According to PET-OMat-S (machine-learned potential), SnCuTlN2 (P-4m2, #115) (remark: without LO-TO splitting) has a highest Γ-point phonon frequency of 464 cm-1. At the PBEsol+D3(BJ) level, GaAlAs2 (P3m1) shows an atomic volume of 22.4 Å³ per atom. According to PET-OMat-S (machine-learned potential), Zn6WZr (P4/mmm, #123) has a bulk elastic modulus of 123 GPa. At the DFT-PBE level, Ru5W2Ta3 (P2/m, #10) (+2% (001) biaxial strain, out-of-plane dimension fixed) shows a computed energy band gap of 0.00 eV. According to r²SCAN+D3(BJ), SnO (stannous oxide) (Pmn2_1, #31) (+3.6% shear, axes [001] and [100]) has a computed minimum direct band gap of 2.184 eV. As measured, unstrained SnO (P4/nmm) has a smallest direct gap of 2.5 eV. According to DFT (LDA), Pd2NiCd (Pmm2) has a total magnetic moment per atom of 0.08 μ_B/atom. According to PET-OMAD-S (machine-learned potential), SrHg2As2 (P-3m1) has an atomic volume of 25.3 Å³ per atom. At the GW (G0W0@PBE) level, ScInN2 (P3m1) shows a computed minimum direct band gap of 1.959 eV. At the MEAM (force field) level, CoAl3 (P4/mmm) (+0.8% biaxial strain in the (001) plane) shows an atomic volume of 14.2 Å³ per atom. At the r²SCAN+rVV10 level, Hf2SSe3 (P3m1) (-2% biaxial strain in the (0001) plane) shows an atomic volume of 23.7 Å³ per atom. According to optB88-vdW, Al3InNAs3 (Cm, #8) has a near-Fermi-level density of states (DOS, window half-width ≈ 0.4 eV) of 0.055 states/eV per atom. At the DFT (LDA) level, a two-dimensional structure of GaSe (gallium(II) selenide) shows an in-plane ⟨Y2D⟩ of 73.24 N/m. At the MACE-MPA-0 (machine-learned potential) level, FeCrP2 (P-3m1, #164) shows a G_VRH of 60.73 GPa, a Young's modulus (Voigt–Reuss–Hill average) of 160.2 GPa, a C11 of 146.4 GPa, a C12 of 117.5 GPa, a C13 of 156.5 GPa and a C33 of 342.9 GPa. At the PBE0@PBE level, AgRbO (P4/nmm, #129) shows a computed energy band gap of 2.30 eV. At the MACE-MPA-0 (machine-learned potential) level, HfTiCN (Pm, #6) (+0.8% axial strain in the [001] direction) shows a strain energy Es of 0.977 meV per atom and a uniaxial stress (tension positive) of 3.515 GPa. At the vdW-DF-cx level, ordered Ge0.5Si0.5C (P-6m2, #187) shows a me* of 0.39 m0.